{"compound": "RuSe2", "space_group": "Pa-3", "system": "at 4.5 GPa", "method": "DFT (PBEsol)", "a [Å]": 5.868, "density ρ [g/cm3]": 8.515, "average nearest-neighbour interatomic distance [Å]": 2.439, "minimum first-shell distance around Ru [Å]": 2.439, "longest Ru bond length in the first coordination shell [Å]": 2.439, "relative volume variation [%]": -2.574, "expt.": "RuSe2 (C2 (pyrite type), Pa-3) at ambient pressure: a = 5.93 Å (diffraction); RuSe2 (pyrite, Pa-3) at ambient pressure: density 8.25 g/cm³"}
{"compound": "Pt2Si", "space_group": "I4/mmm", "system": "+0.5% biaxial strain in the (001) plane", "method": "DFT (PBEsol)", "a [Å]": 3.949, "lattice parameter c [Å]": 5.908, "density ρ [g/cm3]": 15.08, "average nearest-neighbour interatomic distance [Å]": 2.466, "minimum first-shell distance around Si [Å]": 2.466, "longest Si bond length in the first coordination shell [Å]": 2.466, "expt.": "unstrained Pt2Si (tetragonal, I4/mmm): a = 3.933, c = 5.91 Å; unstrained Pt2Si (α, ZrH2 type, I4/mmm): density 15.196 g/cm³ (at 34 at.% Si, X-ray density)"}
{"compound": "rock-salt NaBr", "space_group": "Fm-3m", "method": "DFT (PBEsol)", "a [Å]": 5.916, "density ρ [g/cm3]": 3.301, "average nearest-neighbour interatomic distance [Å]": 2.958, "minimum first-shell distance around Na [Å]": 2.958, "longest Na bond length in the first coordination shell [Å]": 2.958, "expt.": "a = 5.974 Å (rock salt, 298 K), density 3.2 g/cm³ (cubic, 298 K)"}
{"compound": "L11 CuPt", "system": "+4.5% uniaxial strain along [0001]", "method": "DFT (PBEsol)", "a [Å]": 2.676, "lattice parameter c [Å]": 13.27, "density ρ [g/cm3]": 15.66, "average nearest-neighbour interatomic distance [Å]": 2.676, "minimum first-shell distance around Cu [Å]": 2.676, "longest Cu bond length in the first coordination shell [Å]": 2.697, "expt.": "unstrained CuPt (L1_1 (rhombohedral, ordered), R-3m): a = 2.7, c = 12.9 Å; unstrained CuPt (hongshiite, R-3m): density 15.75 g/cm³"}